CaHg2 [P6/mmm]
functional: DFT-r2SCAN
ρ: 9.69 g/cc
energy relative to competing phases: -35 meV atom⁻¹
E<sub>coh</sub> per atom: 1.53 eV per atom
density of states at the Fermi level: 0.42 per eV per atom

PdZrSe2S2 [R-3m]
functional: r2SCAN+rVV10
ρ: 5.09 g/cc
energy relative to competing phases: 26 meV atom⁻¹
E<sub>coh</sub> per atom: 4.70 eV per atom

double perovskite Sr<sub>2</sub>MgTeO<sub>6</sub> [I4/m]
functional: DFT-r2SCAN
ρ: 5.65 g/cc
energy relative to competing phases: -64 meV atom⁻¹
E<sub>coh</sub> per atom: 5.01 eV per atom

BaIr<sub>2</sub>B<sub>2</sub> [I4/mmm]
functional: DFT-PBE
ρ: 10.07 g/cc
energy relative to competing phases: -38 meV atom⁻¹
E<sub>coh</sub> per atom: 6.32 eV per atom
density of states at the Fermi level: 0.25 per eV per atom